First-principles data

Task: estimate the HSE06 result for MgCd$_3$Zn$_2$S$_6$ in P3m1.
Answer: enthalpy of formation -0.92 eV/atom

Task: estimate the HSEsol result for ZnHgSSe in P3m1.
Answer: computed band gap E$_g$ 1.19 eV

Q: What does PBEsol give for LiCo$_3$C in Pm$\bar{3}$m?
A: The K$_0$ is 203 GPa.

Q: What does PET-OMat-S (machine-learned potential) give for HfMo$_8$ in I4/mmm?
A: The elastic tensor component C$_{44}$ is 82.29 GPa, the ν$_{VRH}$ is 0.313, the polycrystalline longitudinal sound velocity is 5.752 km/s, the transverse wave speed c$_T$ in a polycrystalline solid is 3.003 km/s and the Debye temperature Θ$_D$ from the average sound velocity is 394.7 K.